{"formula": "WBi3O7", "sg": "P1, #1", "xc": "r2SCAN+U", "formation enthalpy [eV per atom]": -1.64}
{"formula": "AlIn2", "sg": "Immm, #71", "xc": "r²SCAN", "formation enthalpy [eV per atom]": 0.17}
{"formula": "BF6P", "sg": "P2_12_12_1, #19", "xc": "r2SCAN+rVV10", "formation enthalpy [eV per atom]": -2.76}
{"formula": "MnSr2O3", "sg": "Pca2_1, #29", "xc": "r²SCAN", "formation enthalpy [eV per atom]": -2.59}
{"formula": "Ti3Y2B2", "sg": "Pmmn, #59", "xc": "r²SCAN", "formation enthalpy [eV per atom]": -0.38}
{"formula": "Mn(SH)Br", "sg": "Pmn21", "xc": "r2SCAN+rVV10", "formation enthalpy [eV per atom]": -0.81}
{"formula": "Ni2MgCuO4", "sg": "I4/mcm, #140", "xc": "r2SCAN+U", "formation enthalpy [eV per atom]": -1.56}
{"formula": "SrYO2", "sg": "Fd-3m", "xc": "r²SCAN", "formation enthalpy [eV per atom]": -2.99}
{"formula": "Ru2Cu2O5", "sg": "P1, #1", "xc": "r²SCAN", "formation enthalpy [eV per atom]": -0.91}
{"formula": "Ta5C3", "sg": "R-3m, #166", "xc": "r²SCAN", "formation enthalpy [eV per atom]": -0.58}
{"formula": "Ti2K3Cs2F13", "sg": "Cm, #8", "xc": "r²SCAN", "formation enthalpy [eV per atom]": -3.44}
{"formula": "beta-MgMoO4", "sg": "C2/m", "xc": "r²SCAN", "formation enthalpy [eV per atom]": -2.49, "measured": "formation enthalpy -1400.4 kJ/mol (monoclinic, 298 K)"}
{"formula": "Sc2Mn2S5", "sg": "C2/m, #12", "xc": "r2SCAN+rVV10", "formation enthalpy [eV per atom]": -1.69}
{"formula": "MnCuOSe", "sg": "P1, #1", "xc": "r2SCAN+rVV10", "formation enthalpy [eV per atom]": -1.05}
{"formula": "Ru3O4", "sg": "P2/m, #10", "xc": "r²SCAN", "formation enthalpy [eV per atom]": -0.95}
{"formula": "Zr3CO4", "sg": "Cmcm", "xc": "r2SCAN+rVV10", "formation enthalpy [eV per atom]": -2.96}
{"formula": "Au3MoP2", "sg": "P4/mmm, #123", "xc": "r2SCAN+rVV10", "formation enthalpy [eV per atom]": 0.01}
{"formula": "WCu4O5", "sg": "Cm, #8", "xc": "r²SCAN", "formation enthalpy [eV per atom]": -1.20}
{"formula": "CrTaTi", "sg": "P3m1, #156", "xc": "r²SCAN", "formation enthalpy [eV per atom]": 0.07}
{"formula": "In3N", "sg": "P-4m2, #115", "xc": "r²SCAN", "formation enthalpy [eV per atom]": 0.07}
{"formula": "LuFe4B", "sg": "P6/mmm", "xc": "r²SCAN", "formation enthalpy [eV per atom]": -0.19}
{"formula": "Nb4Si3", "sg": "I4/mcm", "xc": "r²SCAN", "formation enthalpy [eV per atom]": -0.38}
{"formula": "In2GeSe5", "sg": "Cmce", "xc": "r2SCAN+rVV10", "formation enthalpy [eV per atom]": -0.53}
{"formula": "Zr2Hf6C", "sg": "P2_1/m, #11", "xc": "r²SCAN", "formation enthalpy [eV per atom]": -0.24}
{"formula": "HfLaSbO6", "sg": "P2_1/m, #11", "xc": "r2SCAN+rVV10", "formation enthalpy [eV per atom]": -3.02}
{"formula": "CuNiF8", "sg": "C2/c", "xc": "r²SCAN", "formation enthalpy [eV per atom]": -1.39}
{"formula": "RhOSe", "sg": "P-3, #147", "xc": "r2SCAN+rVV10", "formation enthalpy [eV per atom]": -0.58}
{"formula": "SrAu5Al2As", "sg": "Pmma", "xc": "GGA-PBEsol", "formation enthalpy [eV per atom]": -0.49}
{"formula": "Mo2Nb2Ba3O12", "sg": "Fdd2, #43", "xc": "r²SCAN", "formation enthalpy [eV per atom]": -2.85}
{"formula": "PdCoCrSrP3", "sg": "Pnma, #62", "xc": "r²SCAN", "formation enthalpy [eV per atom]": -0.61}
{"formula": "SrSc2O4 (strontium scandate)", "sg": "Cmcm, #63", "case": "non-spin-polarized", "xc": "r²SCAN", "formation enthalpy [eV per atom]": -3.62}
{"formula": "IrZrYO6", "sg": "Pna2_1, #33", "xc": "r²SCAN", "formation enthalpy [eV per atom]": -2.60}